Calculated properties

| Compound | Symmetry | Theory | Remark | Result |
|---|---|---|---|---|
| orthorhombic Au2CuO4 | #70 | r2SCAN meta-GGA | - | maximum on-site magnetic moment 0.58 μB; μ_0M 0.00 T; FM stabilisation energy against the most favourable competing order -20 meV per magnetic atom |
| tetragonal Nb3O7 | #139 | r2SCAN meta-GGA | the magnetic order is undecided | maximum on-site magnetic moment 0.15 μB; μ_0M 0.03 T; magnitude of the spin polarisation of the Fermi-level density of states 35 % |
| YNbO3 | Pnma | r2SCAN meta-GGA | - | maximum on-site magnetic moment 0.68 μB; μ_0M 0.00 T; FM stabilisation energy against the most favourable competing order -120 meV per magnetic atom |
| tetragonal TiMn2O6 | #136 | HSE06 hybrid DFT | - | maximum on-site magnetic moment 2.54 μB; μ_0M 0.00 T; FM stabilisation energy against the most favourable competing order -17 meV per magnetic atom |
| cubic NiCuKF6 | #216 | r2SCAN+U | - | maximum on-site magnetic moment 1.61 μB; μ_0M 0.00 T; FM stabilisation energy against the most favourable competing order -303 meV per magnetic atom |
| orthorhombic IrFeY | #74 | r2SCAN meta-GGA | - | maximum on-site magnetic moment 2.91 μB; μ_0M 0.60 T; magnitude of the spin polarisation of the Fermi-level density of states 30 %; FM stabilisation energy against the most favourable competing order 8 meV per magnetic atom |
| monoclinic CoCu2Se3 | #9 | HSE06+D3 | the magnetic order is undecided | maximum on-site magnetic moment 2.31 μB; μ_0M 0.10 T; FM stabilisation energy against the most favourable competing order 43 meV per magnetic atom |
| trigonal Pd7Cr3Ta2 | #164 | r2SCAN meta-GGA | - | maximum on-site magnetic moment 3.33 μB; μ_0M 0.00 T; magnitude of the spin polarisation of the Fermi-level density of states 0.00 %; FM stabilisation energy against the most favourable competing order -208 meV per magnetic atom |
| trigonal Co3VY | #164 | r2SCAN meta-GGA | the magnetic order is undecided | maximum on-site magnetic moment 1.88 μB; μ_0M 0.33 T; magnitude of the spin polarisation of the Fermi-level density of states 2 % |
| triclinic WNiCu2O5 | #2 | r2SCAN+U | - | maximum on-site magnetic moment 1.70 μB; μ_0M 0.00 T; FM stabilisation energy against the most favourable competing order -6 meV per magnetic atom |
| WFeSi | Pnma | r2SCAN meta-GGA | - | maximum on-site magnetic moment 2.08 μB; μ_0M 0.00 T; magnitude of the spin polarisation of the Fermi-level density of states 0.00 %; FM stabilisation energy against the most favourable competing order -45 meV per magnetic atom |
| orthorhombic VRu2O7 | #62 | r2SCAN+rVV10 | - | maximum on-site magnetic moment 0.95 μB; μ_0M 0.00 T; magnitude of the spin polarisation of the Fermi-level density of states 0.00 %; FM stabilisation energy against the most favourable competing order -80 meV per magnetic atom |
| monoclinic Pd14CoTh4Y | #12 | r2SCAN meta-GGA | the magnetic order is undecided | maximum on-site magnetic moment 1.09 μB; μ_0M 0.02 T; magnitude of the spin polarisation of the Fermi-level density of states 41 %; FM stabilisation energy against the most favourable competing order 1 meV per magnetic atom |
| CsEu2F7 | Cmmm | r2SCAN+rVV10 | the magnetic order is undecided | maximum on-site magnetic moment 5.87 μB; μ_0M 0.00 T; FM stabilisation energy against the most favourable competing order -1 meV per magnetic atom |
| monoclinic V2Ti2NiN3 | #11 | r2SCAN meta-GGA | - | maximum on-site magnetic moment 1.31 μB; μ_0M 0.00 T; magnitude of the spin polarisation of the Fermi-level density of states 0.00 % |
| AlCr4SiS8 | Pmc21 | r2SCAN+U | - | maximum on-site magnetic moment 3.53 μB; μ_0M 0.65 T; magnitude of the spin polarisation of the Fermi-level density of states 100 %; FM stabilisation energy against the most favourable competing order 19 meV per magnetic atom |